[r2SCAN] MoFeGa6 (P41212): formation energy = -0.1 eV per atom
[r2SCAN+rVV10] Sb3AsTe3 (R3m): formation energy = -0.1 eV per atom
[r2SCAN+rVV10] delafossite CuFeO₂ (R-3m): formation energy = -1.2 eV per atom [experiment: formation enthalpy = -127.3 kcal/mol (single crystal, 298 K)]
[r2SCAN+rVV10] CsPdF₅ (P1), no spin: formation energy = -2.1 eV per atom
[r2SCAN+rVV10] Sr2CaWO6 (I4/m): formation energy = -3.1 eV per atom
[r2SCAN+U] SrCaFe₂O₅ (Cm): formation energy = -2.4 eV per atom
[r2SCAN] BaIn2Cl6 (P-6c2): formation energy = -1.7 eV per atom
[r2SCAN+U] CuMnVO₄ (Cmcm): formation energy = -1.9 eV per atom
[r2SCAN+rVV10] VSCl (Pmmn): formation energy = -1.4 eV per atom
[r2SCAN] KNdRu₄P₄ (C2/m): formation energy = -0.9 eV per atom
[PBE] Be(HF₂)₂ (I-42d): formation energy = -2.3 eV per atom
[PBE] Sr₃H₂Br₄ (P2₁/m), no spin: formation energy = -1.6 eV per atom
[r2SCAN] GdPt₃Ga₆ (P-6m2): formation energy = -0.6 eV per atom
[r2SCAN] MnPdAs (Pnma): formation energy = -0.4 eV per atom
[r2SCAN] SiAsH (R3): formation energy = 0.0 eV per atom
[HSEsol] RbPbF₃ (I4/mcm): formation energy = -2.5 eV per atom